Simulation summary

surface decomposition of COOH* to CO₂* + H* on the Si termination of TaSi₂(10-12)
functional: RPBE//rev-vdW-DF2
activation energy from the adsorbed reactant: 0.76 eV